First-principles data

IrNi₅PtAg intermetallic (I2₁2₁2₁, #24); GGA-PBEsol; atomic volume: 12 Å³ per atom
Ga₂Se₃S₂ (Cm, #8); HSE; crystallographic density D_x: 4.234 g/cm³; nearest-neighbor distance averaged over all atoms: 2.351 angstrom; a: 10.48 angstrom; unit-cell parameter b: 6.312 angstrom; c: 7.353 angstrom; conventional unit-cell parameter β: 134.8 °
NiSi2 (I4/mmm), Mn substituting for Ni, under -0.75% of biaxial strain in the (001) plane, 1 in 8; TPSS; near-Fermi-level density of states (DOS, window half-width ≈ 0.4 eV): 0.239 states/eV per atom
Ga₈In₂P₅Sb₅ (Cm, #8), neutral missing Sb atom (v_Sb) (site 1 of 5), 40-atom host supercell; HSE; calculated energy separation between the highest filled and lowest empty states: 0.000 eV